GaInSrBaO<sub>5</sub> (space group Cm, no. 8) | B3LYP (remark: doubtful: it includes the strain energy of another functional's geometry) | alloy formation enthalpy from the Ima2 parent compounds Ba<sub>2</sub>InGaO<sub>5</sub> and Sr<sub>2</sub>InGaO<sub>5</sub> 10.12 meV/atom